formula & symmetry & theory & energy above hull [meV/atom] & cohesive energy [eV/atom] & density [g/cm³] \\
\hline
orthorhombic BaVN$_{2}$ & Cmce & r²SCAN & 25 & 5.36 & 5.43 \\
triclinic CuAlCOCl$_{4}$ & P$\bar{1}$ & r²SCAN+rVV10 & 134 & 4.23 & 2.39 \\